Formula, System, Theory, Remark, "Lower bound on log₁₀(r_TiN,ox/r_SiO2) for oxidized TiN at 250 °C", "Lower bound on log₁₀(r_TiN,ox/r_SiO2) for oxidized TiN at 400 °C", "Lower bound on log₁₀(r_TiN,ox/r_SiO2) for oxidized TiN at 550 °C", Upper limit of the base-10 logarithm of the uptake rate on oxidised TiN relative to SiO2 at 250 °C, Upper limit of the base-10 logarithm of the uptake rate on oxidised TiN relative to SiO2 at 400 °C, Upper limit of the base-10 logarithm of the uptake rate on oxidised TiN relative to SiO2 at 550 °C
"TiN(111) with a full O layer on the sites of the next N layer and one third of the O terminated by H, versus amorphous SiO2 (4.1 OH/nm²)", "initial uptake of MoO2Br2 with no inhibitor, at 10 Pa precursor", transition-state theory on r2SCAN+rVV10 (no better than guessing on published processes), "this method missed its lab check on sticking probabilities; first steps on ideal surfaces, not a film's selectivity; one patch of a glass that a learned potential made; the limits are for a further step that takes 1 s or no time; the slab has a lower form; this approach missed its lab check on selectivity; uptake on oxidised TiN may be too low", -0.4, -0.3, -0.2, 4.6, 4.7, 4.7